| Compound | Case | Functional | Remark | Segregation energy from a substitutional site in bulk Mo (negative if bound) (most stable site) [eV] |
|---|---|---|---|---|
| Ca solute at the Σ5(210)[001] STGB in bcc Mo | 1 solute atom per 0.89 nm² | DFT-r2SCAN | this method missed its lab check | -1.54 |